Sr2N2H (C2/c) was studied in r2SCAN, where its mean bond length between the Sr site and its 8 nearest neighbours equals 2.742 Å.